At the GGA-PBEsol level, the Br_Te defect in Ge2SeTe [No. 160] (1 out of 7) shows a substitution energy of 0.11 eV.
According to rev-vdW-DF2, a sheet of SnWMoS6 [No. 8] (2 ML) has a hole effective mass (harmonic mean over directions) of 0.811 m_e.
At the r2SCAN meta-GGA level, Pb substituting for Mg in antiperovskite MgCo3C [Pm-3m] (1 in 8) shows a spin polarisation in the vicinity of the Fermi level of -25.89 % and a maximum site-projected spin moment of 1.096 μB.
At the HISS level, a neutral Al vacancy in Ca3ZnAl3Sn2 [P31m] (27-atom cell) shows an electronic DOS in a window of about ±0.4 eV centered on the Fermi energy of 0.210 states/eV per atom.
According to r²SCAN+SOC, the neutral H_i defect in Hf6PtAl2 [No. 189] (27-atom supercell) has an electronic DOS in a window of about ±0.4 eV centered on the Fermi energy of 0.690 states/eV per atom.
According to r²SCAN+SOC, the neutral V_Te defect (next to 1 Ag and 3 Ni) in AgNi5Te8 [No. 119] (28-atom supercell) has an electronic DOS in a window of about ±0.4 eV centered on the Fermi energy of 0.575 states/eV per atom.
At the PBEsol+DMFT level, the (100) surface of SrNbO3 [I4/mcm] (8.5 Å film) shows a largest local d moment surviving at long times in the paramagnet of 0.434 μB, a maximum instantaneous local moment of a d shell of 1.508 μB and a m*/m_band of 1.546.
According to DFT-LDA, AlInB8P6Sb4 [No. 6] (remark: doubtful: it includes the strain energy of another functional's geometry) has a heat of formation of 0.09 eV/atom.
At the HSE06 hybrid DFT level, the (101) facet of Mg2Sc2Ir4B [No. 139] (slab thickness = 14.0 Å) shows a calculated VBM–CBM gap of 0.00 eV.
At the DFT-LDA level, the (100) surface of FeSb2O6 [P42/mnm] (7.0 Å film) shows a workfunction of 6.07 eV.
According to PBEsol+SOC, the Y_V defect (site 1 of 3) in Ba5V5O14 [No. 164] (1 out of 5) has an electronic DOS in a window of about ±0.4 eV centered on the Fermi energy of 0.262 states/eV per atom, a total spin magnetic moment of the cell of 5.003 μB, a maximum site-projected spin moment of 1.725 μB and a largest magnitude of the atomic orbital moment μ_L of 0.042 μB.
According to HSE12s, the neutral V_Ga defect (12-fold site) in Co5Ga6 [No. 12] (33-atom supercell) has an electronic DOS in a window of about ±0.4 eV centered on the Fermi energy of 0.280 states/eV per atom.
At the PET-OMat-S (machine-learned potential) level, the Pd_In defect (3-fold site) in In3Se4 [No. 166] (1 out of 12) (remark: doubtful: it includes the strain energy of another functional's geometry) shows a substitution energy of 0.84 eV.
At the MS-PBEl level, the neutral V_In defect in Mg7In [No. 225] (supercell of 64 atoms, under magnesium-rich conditions) (remark: doubtful) shows a formation energy of 0.94 eV.
At the r²SCAN+SOC level, SrAuP [No. 187] shows an electronic DOS in a window of about ±0.2 eV centered on the Fermi energy of 0.129 states/eV per atom.
At the GGA-PBEsol level, Ta2WGe3Si3 [No. 5] shows an electronic DOS in a window of about ±0.4 eV centered on the Fermi energy of 0.307 states/eV per atom.
At the GGA-PBEsol level, Mo substituting for La in T′-La2CuO4 [I4/mmm] (1 in 10) shows a substitution energy of 4.40 eV.
At the PBEsol+DMFT level, the (10-10) facet of Fe5Sn [No. 164] (slab thickness = 7.1 Å) shows a largest local d moment surviving at long times in the paramagnet of 2.497 μB and a maximum instantaneous local moment of a d shell of 2.706 μB.
At the GGA-PBEsol level, the neutral As_Al defect in In3AlAs2Sb2 [No. 42] (32-atom simulation cell, with respect to the elemental phases) shows a formation energy of 1.63 eV.
At the r2SCAN meta-GGA level, ZrCoGe [No. 62] shows an average volume per atom of 15.3 Å^3/atom.
According to r²SCAN+rVV10+SOC, the (110) facet of Li8Pb3 [No. 12] (slab thickness = 12.1 Å) has a γ_surf of 0.84 J/m^2.
At the N12 level, Mg2CdHgSe4 [Cm] shows an average volume per atom of 27.3 Å^3/atom.
At the r²SCAN+D3(BJ) level, the Cl_Te defect (site 4 of 4) in Sb4AsTe7 [No. 164] (14.3% Cl substitution) shows an electronic DOS in a window of about ±0.4 eV centered on the Fermi energy of 0.349 states/eV per atom.
According to SOGGA, the (110) facet of VHfTaC3 [No. 107] (slab thickness = 6.6 Å) has an electronic DOS in a window of about ±0.2 eV centered on the Fermi energy of 0.363 states/eV per atom.